compound  symmetry  system  theory  electron affinity [eV]
NaRb2As  P6_3/mmc  (10-10) surface plane, slab thickness = 9.3 Å  r²SCAN+D4  2.1